First-principles data

compound  symmetry  method  superconducting T_c within the isotropic approximation to Eliashberg theory [K]
N3 Sc1 Zr2  Immm  isotropic Eliashberg theory in r2SCAN  3.0